| Formula | Symmetry | Theory | Remark | Result | measured |
|---|---|---|---|---|---|
| Ti3TaMn8 | P3m1 | r²SCAN | - | electric field gradient (EFG) Vzz at tantalum nuclei -6.75 ×10²¹ V/m²; (Vxx − Vyy)/Vzz at the Ta site 0.21; magnitude of the Ta quadrupole coupling constant 517 MHz; position of the highest-frequency peak in the tantalum NQR spectrum 110 MHz | - |
| Ca(O2)Cl2 | C2/m, monoclinic | r²SCAN+rVV10 shifted to the HSE06 gap | - | RI at 589 nm (22° from the c axis) 1.51; refractive index n along [010] at λ = 589 nm 1.54; refractive index at 589 nm in a direction 14° from the a axis 1.63 | Ca(O2)Cl2 (phase not stated): refractive index 1.545 (at 589 nm, in the basal plane) |
| CuTiSn2S5 | Cmc21, orthorhombic | r²SCAN+rVV10 | - | product of resistivity and electron mean free path along the least favourable axis 285 ×10⁻¹⁶ Ω m² | - |
| NaTbSi2O6 | P-1, triclinic | r²SCAN | - | C45 13.4 GPa; C46 -7.6 GPa; C56 -7.7 GPa | - |
| MnTe2O5 | Pbcn, orthorhombic | HSE06 | - | calculated band gap 3.01 eV | - |
| KTlSiS3 | C2/m, monoclinic | r²SCAN+rVV10 | - | electron band mass 1.10 m_0 | - |
| HfTiAs | I4/mmm, tetragonal | r²SCAN | metallic, and in good metals electrons carry most of the heat | bulk-to-shear modulus ratio 1.96; longitudinal sound velocity 5.13 km s⁻¹; S-wave velocity VS 2.83 km s⁻¹; vm 3.15 km s⁻¹; Debye characteristic temperature 363 K; minimum lattice thermal conductivity 0.90 W/mK | - |
| Y3PdAu2 | P4/mmm, tetragonal | r²SCAN | - | C_abs/V of a small sphere in water (400–700 nm) 33 μm²/μm³; C_abs/V of a small sphere in water (700–1350 nm) 5.5 μm²/μm³ | - |
| Ba2Sr2Mg3 | R-3m, rhombohedral | r²SCAN | - | bare conduction-electron plasma energy Ep 2.25 eV; minimum unscreened plasma energy over polarizations 2.12 eV; lowest-energy plasmon 7.54 eV; LSPR quality factor −ε′/ε″ (λ = 633 nm) 0.45; opaque-surface solar absorptance α_sol 39 %; daylight transmittance of a 10 nm film 46 % | - |
| CuMgPdO4 | Imma, orthorhombic | HSE06 | - | calculated band gap 2.20 eV | - |
| BaSrSeF2 | P4mm, tetragonal | HSE06 | - | calculated minimum direct energy gap 3.46 eV; bandgap calculated with spin–orbit coupling (SOC) 3.31 eV; calculated Eg^dir (with SOC) 3.31 eV | - |
| Sr5Zn2Bi | I4/mcm, tetragonal | r²SCAN | - | Fermi-level DOS projected onto Sr 4d orbitals (per eV per Sr atom) 0.77; Fermi-level DOS projected onto Zn 3d orbitals (per eV per Zn atom) 0.007; Fermi-level DOS projected onto Bi 6s orbitals (per eV per Bi atom) 0.010; Fermi-level DOS projected onto Bi 6p orbitals (per eV per Bi atom) 0.16 | - |
| Bi2CuUS6 | R3, rhombohedral | r²SCAN+rVV10 | - | Cu magnetic moment -0.04 μ_B; U magnetic moment 1.21 μ_B | - |
| La3Te4 | I-43d | r²SCAN+rVV10 | - | interband ε2 at 3 eV 9.0; interband ε2 at 5 eV 9.4 | - |
| Ca4PtAg2 | R-3m, rhombohedral | r²SCAN | - | C_abs/V of a small sphere in water (400–700 nm) 40 μm²/μm³; C_abs/V of a small sphere in water (700–1350 nm) 5.0 μm²/μm³ | - |
| Ba2CaPt2 | P4/mbm, tetragonal | r²SCAN | - | formation energy per atom -0.76 eV/atom | - |